Computed values

Task: estimate the r2SCAN+rVV10 result for rhombohedral Sb2Te3 (R-3m) (tetradymite structure, uniaxial tensile stress along [2-1-10]).
Answer: volumetric strain at a tensile strain of 1% 0.4 %, volumetric strain at a tensile strain of 2.5% 0.8 % and volumetric strain at a tensile strain of 5% 1.4 %

Task: estimate the DFT-PBEsol result for wurtzite ZnO co-doped with Li (25% of cation sites) and Ga (25% of cation sites) (stress-free, single Zn24Li12Ga12O48 special quasirandom structure, collective polarization reversal through the hexagonal-BN-like intermediate) (remark: the same calculation in r2SCAN+rVV10 missed its lab check; real films switch at far lower fields).
Answer: ideal coercive field from the steepest point of the switching energy profile, forward 14.6 MV/cm and intrinsic coercive field from the maximum slope of the switching path, backward 14.1 MV/cm

Q: What does r2SCAN+rVV10 give for the band of the Hf-O stretch of O bonded to Hf and Mg (one mode per cell) at the reacting site after the step Mg-O-H* + Hf(NMe2)4 → Mg-O-Hf(NMe2)3* + HNMe2 (earlier: MgCp2 binds at O-H and loses Cp as CpH, then H2O replaces the grafted group's Cp with OH, releasing CpH) on OH-terminated α-cristobalite SiO2(101) with 4.9 single Si-OH groups per nm² (simulation cell of 1.6 nm²) (remark: such values missed their lab check in r2SCAN+rVV10; the product may have lower forms)?
A: The harm. freq. is 744 cm^-1 and the harmonic wavenumber after deuteration (H → D) is 750 cm^-1.

Task: estimate the r2SCAN+rVV10 result for the ligand transfer F* + SiCl(CH3)3 → Cl* + SiF(CH3)3, which hands Cl to a top Hf atom (originally bonded to 6 F) on amorphous HfF4 (cell area 1.39 nm²) (remark: one site of one small amorphous model).
Answer: Bader charge on the reacting F atom in the transition state -0.78 e, Bader charge on the reacting Hf atom in the transition state 2.85 e, Bader charge on the reacting Si atom in the transition state 2.90 e and Bader charge on the reacting Cl atom in the transition state -0.65 e

Q: What does HSE06-D3(BJ)//r2SCAN+rVV10 give for the reaction H* + H* → H2(g) (recombinative desorption) at neighbouring atoms of two dimers in one row (Si-H and Si-H) on H-covered Si0.25Ge0.75(001)-2×1, strained to the lattice of Si (−3.0%) (simulation cell of area 2.36 nm²) (remark: its k-points omit Γ, so the gap may be too wide; one random arrangement of the alloy)?
A: The calculated E_gap (thin slab, incl. surface states, before reaction) is 2.19 eV, the pre-reaction HOMO level of the slab relative to E_vac is -5.13 eV, the E_LUMO − E_vac of the slab before reaction is -2.95 eV, the calculated band gap E_g of the thin slab with surface states at the transition-state geometry is 1.41 eV, the calculated E_gap (thin slab, incl. surface states, after reaction, any gas product removed) is 1.40 eV and the highest occupied level of the slab relative to the vacuum level after the reaction and removal of any gaseous product is -5.12 eV.

Q: What does rev-vdW-DF2 give for the reaction HCOOH* + Cl* → HCOO* + HCl* on Ir(111) precovered with 7.8 Cl per nm² (A = 1.03 nm²) (remark: not checked against measurements; the search may have missed a lower arrangement of the layer)?
A: The ΔE of reaction with adsorbates at infinite separation is 0.13 eV.

Task: estimate the DFT (LDA) result for polar o-HfO2 co-doped on the cation sublattice with La (6.25%) and Ta (6.25%) ((001) film, in-plane biaxial strain 0%, a single quasi-random Hf28La2Ta2O64 configuration, best (lowest) unconstrained path found for reversing P in 32 f.u.) (remark: not checked against measurements).
Answer: barrier height for polarization switching 39.0 meV per formula unit

Q: What does DFT-HSE06 give for a Ca atom occupying an Y lattice site in orthorhombic YF3 (Pnma)?
A: The distance between Ca and its nearest neighbor F in the +1 charge state is 2.28 Å, the off-center displacement of Ca (charge state +1) is 0.19 Å, the distance between Ca and its nearest neighbor F in the 0 charge state is 2.22 Å, the off-center displacement of Ca (charge state 0) is 0.24 Å, the distance between Ca and its nearest neighbor F in the -1 charge state is 2.35 Å and the off-center displacement of Ca (charge state -1) is 0.05 Å.

Q: What does r2SCAN+rVV10 give for SiH2(NHtBu)2 adsorbed on fluorinated bixbyite In2O3(111), with 3.4 bridging F per nm² (0.56 intact molecules per nm²) (remark: at best metastable, as a reacted form is lower in r2SCAN+rVV10)?
A: The surface deformation energy is 0.68 eV, the molecular deformation energy on adsorption is 1.89 eV, the interaction energy between the deformed adsorbate and the deformed surface is -4.70 eV and the E_ads,nl (nonlocal dispersion part of the adsorption energy) is -0.83 eV.

Task: estimate the DFT-HSE06 result for a Zn atom occupying a Ga lattice site in corundum-type Ga2O3 (q = +1, 2 unpaired spins).
Answer: on-site IFC of Zn (softest axis) 9.4 eV/Å², on-site force constant of Zn along the intermediate principal axis 13.9 eV/Å² and on-site force constant of Zn along the stiffest direction 15.5 eV/Å²

Q: What does DFT-r2SCAN give for a Ga atom (bonded to 4 O; 2.88 Å from the defect) at an O vacancy holding two H (charge +2; as one H on metal and a hydroxyl; the missing O was bonded to 2 In and 1 Zn; nearest metals In at 1.8 Å, Zn at 2.5 Å, Zn at 2.7 Å, In at 2.8 Å and Zn at 3.2 Å) in amorphous InGaZnO_x (In/Ga/Zn molar ratio 2/1/2) (remark: not checked against measurements; a learned potential made the glass; the structure isn't a minimum in HSE06; includes a lasting rearrangement of the glass; without the cell's charged background, about 0.2 eV higher per unit of positive charge; with the core hole its sign may differ)?
A: The initial-state Ga 1s core-level shift (CLS) from the mean Ga binding energy in the defect-free film is -0.06 eV and the initial-state chemical shift of the Ga 1s XPS binding energy from the same atom's defect-free value is 0.06 eV.

Q: What does CCSD(T)//ωB97X-D3(BJ) give for gaseous InH3(AsH3) (name: (arsine)trihydridoindium) (remark: not checked against measurements)?
A: The adiabatic electron affinity (rearranged anion) is 0.54 eV and the vertical detachment energy of the isomerized anion is 2.31 eV.

Task: estimate the ωB97M-V/SMD//B3LYP-D4 result for Si-N bond cleavage in Si(NHSiH3)(NH2)2-NH2 (silicon nitride cluster model) by HO2⁻ in water, O-O bond of HO2⁻ retained (3 extra explicit H2O, [etchant] = 1 M, associative pathway) (remark: this method missed its lab check; ωB97M-V's Si-N barriers are far below those from measured etch rates).
Answer: gas-phase electronic component of the free-energy barrier at 25 °C -73.1 kJ mol⁻¹, continuum solvation correction ΔΔG_solv to the free-energy barrier at 25 °C 50.5 kJ mol⁻¹, ΔZPE term of the free-energy barrier ΔG‡ at 25 °C 9.3 kJ mol⁻¹, ΔH_therm contribution to ΔG‡(25 °C) -0.8 kJ mol⁻¹ and entropy correction (-TΔS) to the Gibbs activation energy at 25 °C 53.0 kJ mol⁻¹

Task: estimate the binary-encounter-Bethe (BEB) theory on G0W0 levels//ωB97X-D3(BJ) result for gaseous GeMe(NH2)3 (name: triamino(methyl)germane) (remark: not checked against measurements).
Answer: electron-impact TICS at 70 eV 15.2 Å², electron-impact TICS at 100 eV 14.8 Å², electron-impact TICS at 200 eV 11.7 Å², electron-impact TICS at 500 eV 6.81 Å² and electron-impact TICS at 1000 eV 4.11 Å²

Q: What does ωB97X-D3(BJ) give for the product complex (PC) for the ligand exchange NbHCl4(g) + AlH3(g) → NbH2Cl3(g) + AlH2Cl(g) (singlet state)?
A: The Al–Cl distance (bond formed in the reaction) is 2.10 Å and the Mayer bond index of the Al-Cl bond that the reaction creates is 1.18.

Q: What does DFT-r2SCAN give for an O atom (bonded to 3 Ga; 2.59 Å from the defect) at interstitial H (charge -1; as H on metal; nearest metals Zn at 1.7 Å, Ga at 1.7 Å, Zn at 2.5 Å, Ga at 2.9 Å and Ga at 3.1 Å) in amorphous Ga-Zn oxide (Ga:Zn = 5:1) (remark: such values missed their lab check; a learned potential made the glass; usually not the lowest form at this charge)?
A: The ¹⁷O QCC (C_Q) is 4.58 MHz and the asymmetry parameter of the nuclear quadrupole interaction is 0.28.

Task: estimate the RPBE//rev-vdW-DF2 result for Pt(CH3)2(CO)2* dissociation into Pt(CH3)2(CO)* and CO* on Pt(111).
Answer: forward barrier E_a,fwd, referenced to the adsorbed reactant 0.09 eV and energy of the activated complex relative to the reactant in the gas phase -1.02 eV

Q: What does RPBE give for a 3-atom gold cluster on oxygen-covered Mo(110) (1/2 monolayer, three-fold hollows, 2×1) (most stable configuration found, no reaction with the surface) (remark: the same calculation in r2SCAN+rVV10 missed its lab check)?
A: The −E_form per atom of the adsorbed cluster, relative to isolated adatoms (positive = stable) is 0.11 eV, the reaction energy for cluster(N) → cluster(N−1) + isolated adatom, all adsorbed is 0.22 eV, the ΔE per atom relative to bulk metal is 0.13 eV and the average binding energy per atom of the supported cluster, free-atom reference (positive = bound) is 2.33 eV.

Task: estimate the HSE06 ΔSCF on r2SCAN geometries result for a Si atom occupying an In lattice site neighboring an O atom occupying a P lattice site in InP (charge +2, atom: P with 1 Si at 2.30 Å and 3 In at 2.60 to 2.61 Å, 2.3 Å from the defect) (remark: such values missed their lab check, which had only other elements; one k-point can split like atoms by about 0.3 eV).
Answer: P 2p BE shift vs. pristine crystal 0.74 eV

Q: What does r2SCAN+rVV10 give for a shorted capacitor of wurtzite Al0.67Sc0.33N (0001) between Ti-ended TiN(111) electrodes (8 cation planes thick, ordered alloy with zigzag chains of the rarer cation, rock-salt TiN strained to fit the film, abrupt single-domain model, polarized from bottom to top, with one N vacancy in the layer of cation plane 2 from the bottom, one per 55 Å², neutral cell, planes counted from the interface that the polarization points away from) (remark: not checked against measurements; the electrode is strained by up to 5.6%)?
A: The Fermi-level-referenced band shift from the defect at cation plane 1 is -0.08 eV, the Fermi-level-referenced band shift from the defect at cation plane 2 is -0.48 eV, the Fermi-level-referenced band shift from the defect at cation plane 3 is -0.36 eV, the Fermi-level-referenced band shift from the defect at cation plane 4 is -0.31 eV, the Fermi-level-referenced band shift from the defect at cation plane 5 is -0.24 eV and the Fermi-level-referenced band shift from the defect at cation plane 6 is -0.16 eV.

Q: What does r2SCAN+rVV10 give for rock-salt MgO with 2 Ge for Mg and 2 Mg vacancies per 16 formula units (minimum-energy configuration among those sampled, fully optimized, P4mm symmetry, a ≤ b ≤ c in pseudocubic notation) (remark: not checked against measurements; functionals disagree on whether it's polar; includes local shifts around the defects)?
A: The average a-axis polar displacement of magnesium atoms is 0.004 Å, the site-averaged Mg polar displacement δ_b is 0.000 Å and the mean Mg polar displacement ⟨u_c⟩ is 0.000 Å.

Q: What does DFT-HSE06 give for Ge on Al's site next to Zn on Al's site in alpha-Al2O3 (R-3c) (in its lowest form at each charge) (remark: the pair may not be bound; its two charges lie on unlike sites or axes; not checked against measurements)?
A: The defect level E(0/-2) − E_v, hydrostatic strain with ΔV/V₀ = -1.5% is 6.318 eV, the defect level E(0/-2) − E_v, hydrostatic strain with ΔV/V₀ = +1.5% is 6.024 eV, the (0/-2) charge transition level above the VBM at -2% biaxial strain in the (001) plane is 6.503 eV, the (0/-2) charge transition level above the VBM at +2% biaxial strain in the (001) plane is 5.620 eV, the ε(0/-2) − E_VBM for the lowest-energy orientation under [100] uniaxial stress at -1% strain is 6.217 eV and the ε(0/-2) − E_VBM for the lowest-energy orientation under [100] uniaxial stress at +1% strain is 6.056 eV.

Task: estimate the PBEsol on rescaled r2SCAN geometries result for a freestanding 0.42-nm-thick (110)-oriented thin film of cubic OsSi (Pm-3m) (2-layer slab).
Answer: DOS at E_F 0.933 states/(eV atom)

Task: estimate the RPBE on r2SCAN geometries result for vacancy-mediated Al diffusion in hexagonal Pd2Si (P-62m) (substitutional on the Pd site, paired with a Pd vacancy, chemical potentials limited by the elemental phases or spontaneous vacancy formation, competing compounds neglected) (remark: the same calculation in r2SCAN missed its lab check; diffusion in real samples may be far faster).
Answer: activation energy of diffusion with equilibrium vacancies, Pd-rich 2.30 eV and activation energy of diffusion with equilibrium vacancies, Si-rich 1.31 eV

Q: What does DFT-r2SCAN give for Si (Fd-3m) with O on 3.12% of the Si sites (1.5×10²¹ cm⁻³) (periodic array of neutral dopants, at the undoped r2SCAN lattice, site symmetry mm2) (remark: not checked against measurements; the host is distorted throughout the cell)?
A: The mean nearest-neighbour distance of oxygen is 2.370 Å, the d_min(O–NN) is 1.689 Å, the maximum nearest-neighbour distance of O is 3.052 Å, the off-site displacement of the oxygen atom is 1.09 Å, the average first-nearest-neighbor (1NN) distance at the host site prior to substitution is 2.357 Å and the calculated bandgap shift caused solely by the dopants' lattice strain is -0.035 eV.

Q: What does DFT-r2SCAN give for an O atom (bonded to 2 In and 2 Ga; 3.54 Å from the defect) at an O vacancy holding two H (charge 0; as two H on metals; the missing O was bonded to 1 In and 2 Ga; nearest metals Ga at 2.1 Å, In at 2.1 Å, Ga at 2.4 Å, Ga at 3.2 Å and In at 3.7 Å) in amorphous InGaZnO_x (In/Ga/Zn molar ratio 3/2/1) (remark: such values missed their lab check; a learned potential made the glass)?
A: The ¹⁷O QCC (C_Q) is 3.26 MHz and the asymmetry parameter of the nuclear quadrupole interaction is 0.31.

Task: estimate the optB88-vdW//rev-vdW-DF2 result for the reaction Ni(tmeda)Cl* + AlH(CH3)2Cl* → Ni(tmeda)(CH3)Cl* + AlH(CH3)Cl* on Al-terminated NiAl(100) (tmeda: tetramethylethylenediamine) (remark: this method puts whole depositions too far uphill; a bond is so stretched that an adsorbate may be little more than its pieces).
Answer: ΔE of reaction with adsorbates at infinite separation 0.75 eV

Q: What does DFT-r2SCAN give for an O atom (bonded to 4 In; 3.34 Å from the defect) at an O vacancy (charge 0; the missing O was bonded to 2 In, 1 Ga and 1 Zn; nearest metals In at 1.4 Å, Ga at 1.7 Å, In at 2.5 Å, Zn at 2.6 Å and In at 3.5 Å) in amorphous InGaZnO_x (In/Ga/Zn molar ratio 10/1/1) (remark: not checked against measurements; a learned potential made the glass; with the core hole its sign may differ)?
A: The initial-state O 1s core-level shift (CLS) from the mean O binding energy in the defect-free film is 0.28 eV and the initial-state chemical shift of the O 1s XPS binding energy from the same atom's defect-free value is 0.10 eV.

Q: What does TASK on r2SCAN+rVV10 geometries give for hexagonal 2H-WSe2 (P63/mmc) with W sites 4.17% occupied by Ru (6.7×10²⁰ dopants/cm³) (bulk layered crystal, periodic neutral dopants, undoped r2SCAN+rVV10 lattice, site symmetry mm2, no SOC) (remark: not checked against measurements; another form is close in energy, and other methods may prefer it; other states lie between the host-like edges)?
A: The calculated E_g(doped) − E_g(undoped), taken between host-like band edges is 0.111 eV.

Task: estimate the DFT-r2SCAN result for scandium at the coincidence-lattice interface between the (001) faces of Mo and TiN (on the highest-compression Mo site, 1 solute per 0.79 nm², 8:9 surface-cell ratio, 45° in-plane rotation, TiN under -0.7% and -0.7% strain) (remark: not checked against measurements; an idealized interface, with no sites tried inside the TiN).
Answer: E_seg relative to a substitutional site in bulk Mo (negative if bound) 0.13 eV

Task: estimate the optB86b-vdW on r2SCAN geometries result for Ca on Al's site in NbAl3 (I4/mmm) (the lowest of the inequivalent sites) (remark: not checked against measurements).
Answer: dissolution energy of Ca with elemental bulk Ca and Al as reference states 2.20 eV

Q: What does DFT-PBEsol give for perovskite-type BaTiO3 in which strontium replaces 4 of the barium atoms and hafnium replaces 4 of the titanium atoms in 8 formula units (single SQS, zero stress, space group P1, pseudocubic axes with a ≤ b ≤ c) (remark: not checked against measurements; the cell is polar, so this may be a frozen ferroelectric's response; includes local shifts around the defects)?
A: The ionic polarization P_ion (nominal charges) is 8.8 μC cm⁻².